Compound, System, Method, Carbon-13 contact hyperfine coupling [MHz], Dipolar ¹³C hyperfine coupling constant T (A∥ = a_iso + 2T) [MHz], Site spin magnetisation (Voronoi-cell integration) [electrons]
4H-carborundum, "O–B complex (O_i–B_C), 4H polytype, charge +2, spin 1/2, on the quasi-cubic site of C, about Cs symmetry, nucleus: C with 4 Si at 1.85 to 1.90 Å, 2.87 Å from the atom with the most spin, mean of 2 alike", PBEsol on HSE06 geometries, 3.31, 4.59, 0.041